Calculated properties

According to r2SCAN, the (110) surface plane of cubic LiNi$_2$Sn (Fm$\bar{3}$m) (6.4 Å slab) has a density of states within about 0.2 eV of the Fermi level of 0.540 states/eV per atom.
At the LDA level, FeCoTe2 (P-4m2) shows a density of states within about 0.2 eV of the Fermi level of 0.738 states/eV per atom, a mean Fermi velocity of 2.740 10⁵ m/s, a shear modulus (Hill average) of 29.32 GPa, a Young's modulus (Hill average) of 73.77 GPa, an elastic constant C11 of 103.0 GPa and an elastic constant C12 of 40.56 GPa.
According to r2SCAN+rVV10, the (100) surface plane of tetragonal TaSiAs (P4/nmm) (7.0 Å slab) has a density of states within about 0.2 eV of the Fermi level of 0.584 states/eV per atom.
At the PBE level, CoNiSi4 (R-3m) shows a density of states within about 0.2 eV of the Fermi level of 0.190 states/eV per atom.
According to LDA, the (001) surface plane of cubic GeSb (Fm$\bar{3}$m) (11.4 Å slab) has a density of states within about 0.2 eV of the Fermi level of 0.458 states/eV per atom.
At the LDA level, the (100) surface plane of tetragonal LaPdGa$_3$ (I$\bar{4}$m2) (8.5 Å slab) shows a density of states within about 0.2 eV of the Fermi level of 0.424 states/eV per atom.
At the r2SCAN level, the (100) surface of GdRuPdSi2 (I-4m2) (8.2 Å film) (remark: doubtful) shows a density of states within about 0.2 eV of the Fermi level of 0.528 states/eV per atom.
According to LDA, the (11$\bar{2}$0) surface plane of hexagonal La$_2$Ni$_2$I (P$\bar{6}$m2) (4.1 Å slab) (remark: doubtful) has a density of states within about 0.2 eV of the Fermi level of 0.563 states/eV per atom.
According to AM05, rock-salt ZrN (Fm-3m) has a density of states within about 0.2 eV of the Fermi level of 0.334 states/eV per atom and a mean Fermi velocity of 10.18 10⁵ m/s.
According to r2SCAN, a thin film exposing the (110) face of Fe$_3$Al (approximately 8 Å thick, with Ru on the outermost Fe sites) has a density of states within about 0.2 eV of the Fermi level of 0.803 states/eV per atom, a spin polarisation near the Fermi level of -16.72 % and a largest spin moment on one atom of 2.756 μB.
At the PBE level, NiAs-type PtSb shows a density of states within about 0.2 eV of the Fermi level of 0.486 states/eV per atom.
According to LDA, orthorhombic CoCuAl$_2$ (Cmme) has a density of states within about 0.2 eV of the Fermi level of 0.119 states/eV per atom.
At the BLYP level, the (001) surface plane of δ′-Ti$_2$N (11.1 Å slab) shows a density of states within about 0.2 eV of the Fermi level of 0.650 states/eV per atom.
At the PBE level, a thin film exposing the (001) face of CaGe (approximately 8 Å thick, with Gd on the outermost Ca sites) (remark: doubtful) shows a density of states within about 0.2 eV of the Fermi level of 0.473 states/eV per atom and a spin polarisation near the Fermi level of 56.40 %.
At the PBEsol level, the (110) surface of InBi (F-43m) (11.9 Å film) (remark: doubtful) shows a density of states within about 0.2 eV of the Fermi level of 0.040 states/eV per atom.
At the PBEsol level, the (001) surface of Mn2ZnS3 (Immm) (21.4 Å film) (remark: not the ground state) shows a density of states within about 0.2 eV of the Fermi level of 0.480 states/eV per atom, a spin polarisation near the Fermi level of -18.89 % and a largest spin moment on one atom of 3.905 μB.
According to PBE, the (11$\bar{2}$0) surface plane of rhombohedral NaMoO$_2$ (R$\bar{3}$m) (7.1 Å slab) has a density of states within about 0.2 eV of the Fermi level of 0.226 states/eV per atom.
According to PBE, monoclinic TiW$_4$ (C2/m) has a density of states within about 0.2 eV of the Fermi level of 0.635 states/eV per atom.
At the PBEsol level, the (010) surface plane of orthorhombic WMoGeSi$_3$ (Amm2) (9.2 Å slab) (remark: doubtful) shows a density of states within about 0.2 eV of the Fermi level of 0.524 states/eV per atom.
At the PBEsol level, the (001) surface plane of cubic NiS (Fm$\bar{3}$m) (14.0 Å slab) shows a density of states within about 0.2 eV of the Fermi level of 0.792 states/eV per atom.
At the LDA level, a freestanding sheet of tetragonal Fe$_2$AsCl (P4mm) (N = 4 layers) shows a density of states within about 0.2 eV of the Fermi level of 0.522 states/eV per atom, a spin polarisation near the Fermi level of 21.58 % and a largest spin moment on one atom of 2.241 μB.
According to PBE, a thin film exposing the (111) face of MnNi$_3$ (approximately 8 Å thick, with Pt on the outermost Ni sites) has a density of states within about 0.2 eV of the Fermi level of 2.187 states/eV per atom.
At the PBEsol level, the (100) surface plane of orthorhombic TiVSi$_2$ (Immm) (3.4 Å slab) shows a density of states within about 0.2 eV of the Fermi level of 0.960 states/eV per atom.
According to r2SCAN, the (100) surface plane of orthorhombic ZrMoIr$_2$Si$_2$ (Pmn2$_1$) (7.6 Å slab) has a density of states within about 0.2 eV of the Fermi level of 0.679 states/eV per atom.
According to WC, the (10-10) surface of HfSi (P63/mmc) (12.9 Å film) has a density of states within about 0.2 eV of the Fermi level of 0.264 states/eV per atom.
At the PBEsol level, the (11$\bar{2}$0) surface plane of gamma-MoC (7.3 Å slab) shows a density of states within about 0.2 eV of the Fermi level of 0.472 states/eV per atom.
At the PBE level, the (010) surface plane of orthorhombic Ta$_3$CN$_2$ (Amm2) (18.4 Å slab) shows a density of states within about 0.2 eV of the Fermi level of 0.349 states/eV per atom.
At the PBE level, tetragonal ordered Hf$_{0.5}$Ti$_{0.5}$N (P4/nmm) shows a density of states within about 0.2 eV of the Fermi level of 0.404 states/eV per atom, a shear modulus (Hill average) of 163.3 GPa, a Young's modulus (Hill average) of 404.4 GPa, an elastic constant C11 of 479.6 GPa, an elastic constant C12 of 205.5 GPa and an elastic constant C13 of 110.0 GPa.
According to r2SCAN, the (111) surface of NiSi2 (Fm-3m) (12.4 Å film) has a density of states within about 0.2 eV of the Fermi level of 0.267 states/eV per atom.
At the PBEsol level, trigonal TaGeSi (P3$_2$12) shows a density of states within about 0.2 eV of the Fermi level of 0.386 states/eV per atom.
According to PBE, the (010) surface plane of orthorhombic CoCuSi$_2$ (Pmc2$_1$) (16.9 Å slab) has a density of states within about 0.2 eV of the Fermi level of 0.431 states/eV per atom.
At the PBEsol level, the (11$\bar{2}$0) surface plane of rhombohedral InAlAsSb (R3m) (5.8 Å slab) (remark: doubtful: the cell's symmetry or starting geometry may have kept it from a lower structure) shows a density of states within about 0.2 eV of the Fermi level of 0.370 states/eV per atom.